r2SCAN predicts that interstitial nitrogen at an asymmetric 70° grain boundary in hexagonal close-packed ruthenium, boundary planes (10 6̄ 4̄ 1)/(8 6̄ 2̄ 9̄) (site no. 16 of 130 in order of increasing energy from a machine-learning potential, 0.99 solutes per nm²) has a shortest N-Ru distance of 2.01 Å, a Bader charge of the N solute of -1.08 e and a Voronoi volume of the N solute of 9.4 Å³.